Computed values

We ran r2SCAN+rVV10 on a nanosheet of tetragonal CrCu₂Se₄ (space group P-42m) (2 layers thick) and found that its CBM depth below vacuum is 4.92 eV. We ran HSEsol on the (10-10) face of rhombohedral trinickel diselenide (space group R32) (6.9 Å slab) and found that its E_vac − EF is 5.23 eV. When the (110) face of monoclinic Ti₃Ba₂Se₈ (space group C2/m) (6.6 Å slab) is calculated with r²SCAN, the CBM depth below vacuum is 3.94 eV. We ran HISS on the (11-20) face of rhombohedral LaBaNO (space group R3m) (11.3 Å slab) and found that its calculated lowest direct bandgap is 1.911 eV.